Task: estimate the HSE06-D3(BJ)//r2SCAN+rVV10 result for the etch step (*Si)GeH2(OH) + HF(g) → *SiH + GeH2F(OH)(g) (HF breaking the last Ge-Si back bond) on Si(111), with one H on each top Si atom (1.15 nm² cell) (remark: r2SCAN+rVV10 missed its lab check on barriers).
Answer: activation energy from the adsorbed state 2.12 eV, saddle-point energy relative to the separated reactants 1.60 eV and reverse activation energy from the adsorbed products 1.87 eV

Task: estimate the HSE06-D3(BJ)//r2SCAN+rVV10 result for the etch step (*O)3Sn(OH) + HF(g) → (*O)3SnF + H2O(g) (HF replacing OH; Sn in place of the reacting Si atom) on α-cristobalite SiO2(101) slab terminated by 4.9 single Si–OH groups per nm² of surface (1.63 nm² cell) (remark: r2SCAN+rVV10 missed its lab check on barriers; a higher saddle may lie on the way; the saddle covers only a later part of the step).
Answer: activation energy relative to the start of the reaction path 0.21 eV, saddle-point energy relative to the separated-reactant asymptote -0.67 eV and ΔE_overall (maximum of later-state minus earlier-state energy, incl. desorption) 0.78 eV

Q: What does r2SCAN+rVV10 give for the etch step (*N)2(*NH)SiCl + HF(g) → (*N)2(*NH)SiF + HCl(g) (HF replacing Cl) on (0001) surface of β-Si3N4 terminated by NH2 (6.0 nm⁻²) and NH (6.0 nm⁻²) (1.50 nm² cell) (remark: this method missed its lab check on barriers)?
A: The activation energy from the adsorbed state is 1.45 eV, the saddle-point energy relative to the separated-reactant asymptote is 0.92 eV and the reverse activation energy relative to the adsorbed products is 1.89 eV.

Q: What does HSE06-D3(BJ)//r2SCAN+rVV10 give for the etch step *Ti + *OH + HCl(g) → *Ti-Cl + H2O(g) (HCl turning OH into H2O, with its Cl going to Ti; once the site has reacted with 1 HCl) on bare tetragonal SrTiO3(001), TiO2-ended (1.21 nm² cell) (remark: not checked against measurements; a barrierless path may exist; the barrier may be largely the molecule's release from another site)?
A: The activation energy from the adsorbed state is 0.41 eV, the saddle-point energy relative to the separated reactants is -0.53 eV and the reverse activation energy from the adsorbed products is 0.56 eV.